Formula & Symmetry & Theory & Volume [Å³ per atom] \\
\hline
SrCaNi2C2 & Fmmm & r²SCAN & 16.8 \\